MgCdO2 (R3m) was studied in GW (G0W0 from r2SCAN), where its computed minimum direct energy gap equals 2.232 eV.